Calculated properties

- wurtzite AlN with 4.17% Gd on the cation sublattice, stress-free, one quasi-random Al46Gd2N48 cell: DFT (LDA) (remark: the same calculation in r2SCAN+rVV10 missed its lab check) thickness coupling coefficient kt² 8.5 %